Computed values

[rev-vdW-DF2] Sc incorporated at one Si lattice site in the uppermost plane of the Si-terminated (111) facet of C54 TiSi2, axes a < b < c (remark: the clean surface is partly reconstructed): height of Sc above the clean surface's top atoms = 0.42 Å, displacement of Sc from the lattice site = 0.59 Å, distance from Sc to the nearest Si = 2.66 Å, distance from Sc to the nearest Ti = 2.85 Å, Bader charge of Sc = 1.03 e, largest displacement of a host atom = 0.21 Å